compound, symmetry, functional, remark, mixing energy relative to MgSnF6 and CdSnF6 in the P4/mmm structure [meV/atom]
Sn2CdMgF12, I4/mmm, PET-MAD-S 1.6+D3(BJ) (machine-learned potential), doubtful: the cell and its end members may not have kept one structure, -5.145